Calculations on orthorhombic RuTiSi (Pnma) with GGA-PBEsol yield a density of states within about 0.4 eV of the Fermi level of 0.595 states/eV per atom.
With GGA-PBEsol, we obtain for a neutral S vacancy (site 3 of 3) in Ni2GaS3 (Cc) (36-atom cell) a density of states within about 0.4 eV of the Fermi level of 0.812 states/eV per atom.
With vdW-DF-cx, we obtain for the (100) surface of Sc2O (I41/amd) (10.9 Å film) a density of states within about 0.2 eV of the Fermi level of 0.771 states/eV per atom.
Calculations on L12 trinickel silicide with HSE (remark: doubtful: it includes the strain energy of another functional's geometry) yield a formation energy of -0.40 eV/atom. In experiments on it, the formation enthalpy is -149 kJ/mol (298 K).